Computed values

Calculations on Sc4Ni3Ru [Im-3m] with r2SCAN meta-GGA yield a mass per unit volume of 6.01 g cm⁻³, an energy above the lowest-energy combination of other phases of 6 meV per atom, a cohesive energy per atom of 5.06 eV atom⁻¹ and a DOS at the Fermi level of 0.59 per eV per atom.

With r2SCAN+U, we obtain for orthorhombic LuFeO3 a mass per unit volume of 8.45 g cm⁻³ and an energy above the lowest-energy combination of other phases of -11 meV per atom. Measurements on LuFeO3 (Pnma) find a density of 8.46 g/cm³ (single crystal, X-ray density, X-ray diffraction).

With r2SCAN+U, we obtain for GdFe3(BO3)4 (gadolinium ferroborate) [P3_121] a mass per unit volume of 4.64 g cm⁻³ and an energy above the lowest-energy combination of other phases of 9 meV per atom.

Calculations on Sm3Pd7Ga4 [Immm] with r2SCAN meta-GGA yield a mass per unit volume of 9.51 g cm⁻³, an energy above the lowest-energy combination of other phases of 28 meV per atom and a DOS at the Fermi level of 0.33 per eV per atom.

With r2SCAN meta-GGA, we obtain for RbY3O5 [Pnma] a mass per unit volume of 4.65 g cm⁻³, an energy above the lowest-energy combination of other phases of 50 meV per atom and a cohesive energy per atom of 6.45 eV atom⁻¹.

Calculations on CrSi35C36 [P3m1] with r2SCAN meta-GGA yield a mass per unit volume of 3.26 g cm⁻³, an energy above the lowest-energy combination of other phases of 29 meV per atom and a cohesive energy per atom of 6.39 eV atom⁻¹.

With r2SCAN meta-GGA, we obtain for Sc2Cu3Si [P6_3/mmc] a mass per unit volume of 5.81 g cm⁻³, an energy above the lowest-energy combination of other phases of 8 meV per atom, a cohesive energy per atom of 4.53 eV atom⁻¹ and a DOS at the Fermi level of 0.51 per eV per atom.

With r2SCAN meta-GGA, we obtain for LiTaO2 [P6_3/mmc] a mass per unit volume of 9.63 g cm⁻³, an energy above the lowest-energy combination of other phases of -28 meV per atom and a cohesive energy per atom of 6.39 eV atom⁻¹.

With r2SCAN meta-GGA, we obtain for Na4US5 [I4/m] a mass per unit volume of 3.67 g cm⁻³, an energy above the lowest-energy combination of other phases of 31 meV per atom and a cohesive energy per atom of 3.90 eV atom⁻¹.

Calculations on Rh3Ir [Pm-3m] with r2SCAN meta-GGA yield a mass per unit volume of 15.04 g cm⁻³, an energy above the lowest-energy combination of other phases of 11 meV per atom, a cohesive energy per atom of 5.85 eV atom⁻¹ and a DOS at the Fermi level of 1.15 per eV per atom.

Calculations on AuSn2 [Pa-3] with r2SCAN+rVV10 yield a mass per unit volume of 9.73 g cm⁻³, an energy above the lowest-energy combination of other phases of 36 meV per atom, a cohesive energy per atom of 3.65 eV atom⁻¹ and a DOS at the Fermi level of 0.60 per eV per atom. Measurements on AuSn2 (ε, orthorhombic, Pbca) find a density of 10.07 g/cm³.

Calculations on cubic Laves phase HfNi2 with r2SCAN meta-GGA yield a mass per unit volume of 12.15 g cm⁻³, an energy above the lowest-energy combination of other phases of 42 meV per atom, a cohesive energy per atom of 5.68 eV atom⁻¹ and a DOS at the Fermi level of 0.57 per eV per atom.

Calculations on Ag3SnTe4 [I-42m] with r2SCAN meta-GGA yield a mass per unit volume of 6.04 g cm⁻³, an energy above the lowest-energy combination of other phases of 9 meV per atom, a cohesive energy per atom of 2.75 eV atom⁻¹ and a DOS at the Fermi level of 0.55 per eV per atom.

Calculations on Co5B16 [Pmma] with r2SCAN meta-GGA yield a mass per unit volume of 5.17 g cm⁻³, an energy above the lowest-energy combination of other phases of 30 meV per atom, a cohesive energy per atom of 5.95 eV atom⁻¹ and a DOS at the Fermi level of 0.20 per eV per atom.

With r2SCAN meta-GGA, we obtain for SrTcO3 [Pnma] a mass per unit volume of 6.27 g cm⁻³, an energy above the lowest-energy combination of other phases of -61 meV per atom and a cohesive energy per atom of 5.74 eV atom⁻¹.

With r2SCAN+U, we obtain for GaMoF6 [R-3] a mass per unit volume of 4.56 g cm⁻³ and an energy above the lowest-energy combination of other phases of -5 meV per atom.